{"formula": "combined HF and H3O⁺ cleavage of the Si-O bond of Si(CH2CH2CF3)(CH3)2-OSiH3, a cluster model of a silylated oxide or low-k film, in water", "case": "extra explicit H2O: 3, etchant: 1 mol/L, preassociated, pathway: direct, no adduct", "xc": "LC-ωPBE-D3(BJ)/SMD//B3LYP-D4", "remark": "this method missed its lab check", "Gibbs energy barrier at 25 °C (largest rise from the reactants or any minimum reached first) [kJ/mol]": 86.2, "log10 of the Eyring rate per bond in s⁻¹ (25 °C, 1 mol/L of preassociated etchant)": -2.3}
{"formula": "aqueous-phase reaction of HF2⁻ and NH4⁺ with the silicon cluster model SiF3-SiH3 that breaks the Si–Si bond", "case": "extra explicit H2O: 3, etchant: 1 mol/L, preassociated, mechanism: associative, path: alternative to lowest found", "xc": "ωB97M-V/C-PCM//B3LYP-D4", "remark": "this method missed its lab check", "Gibbs energy barrier at 25 °C (largest rise from the reactants or any minimum reached first) [kJ/mol]": 76.0}
{"formula": "aqueous cleavage of the Si-C bond of Si(OH)F2-CH2SiH3 (a cluster model of SiC or SiCO) by F⁻ with NH4⁺", "case": "with 3 extra water molecules treated explicitly, 1 mol L⁻¹ preassembled etchant, via an associative pathway", "xc": "ωB97M-V/SMD//B3LYP-D4", "remark": "this method missed its lab check; B3LYP-D4 and ωB97M-V disagree, so the saddle may be misplaced", "Gibbs energy barrier at 25 °C (largest rise from the reactants or any minimum reached first) [kJ/mol]": 135.7, "log10 of the Eyring rate per bond in s⁻¹ (25 °C, 1 mol/L of preassociated etchant)": -11.0}
{"formula": "oxidation of the Si-Si linkage in Si(SiH3)(OH)2-SiH3 (a molecular model of silicon) in aqueous media with HOCl as the oxidant", "case": "extra explicit H2O: 3, etchant: 1 mol/L, path: alternative to lowest found, mechanism: multistep oxidation", "xc": "LC-ωPBE-D3(BJ)/SMD//B3LYP-D4", "remark": "this method missed its lab check; only the oxidant's O transfer was searched, and its Cl transfer may be much faster", "Gibbs energy barrier at 25 °C (largest rise from the reactants or any minimum reached first) [kJ/mol]": 102.6}